Calculated properties

compound, space group, system, method, remark, result
gaseous MnOCl2, -, name: dichlorooxomanganese, ωB97M-V//ωB97X-D3(BJ), spin-contaminated, energy change of the cation on relaxation from the neutral geometry (with rearrangement) -0.79 eV; negative-ion energy change on relaxing from the neutral's geometry -0.61 eV
the aqueous cleavage of the Si-O bond of Si(OH)2-O in the ring Si(OH)2O(SiH2O)4 (a cluster model of SiO2) by acid hydrolysis with H3O⁺, -, "3 further explicit waters, etchant at 1 mol/L, associative path", PBE0-D3(BJ)/SMD//B3LYP-D4, "this method missed its lab check; probably too high, as the hydronium must stay beside the bond", Gibbs free energy change from the separated reactants to the product complex at 25 °C 44.9 kJ/mol
interstitial H near the interface of amorphous Al2O3 on amorphous InGa3Zn2O8, -, "2.6 Å into the amorphous Al2O3 from interface 1, bonded to 1 O at charge +1, bonded to 1 Al at charge -1", HSE06, one site in one model; one charge is only metastable; this method missed its lab check, thermodynamic transition level ε(+1/-1) relative to the valence band maximum of amorphous Al2O3 3.77 eV; depth of the (+1/-1) defect level below the conduction band edge of amorphous Al2O3 1.67 eV
wurtzite GaN, P63mc, "As on N's site, neutral, 1e20 defects/cm³, averaged over directions", PBEsol (partly with r²SCAN force constants) + T-matrix and Boltzmann transport, the same calculation in r2SCAN missed its lab check, lattice thermal conductivity κL at 200 K 171 W m-1 K-1; lattice thermal conductivity κL at 400 K 91.4 W m-1 K-1; lattice thermal conductivity κL at 600 K 64.4 W m-1 K-1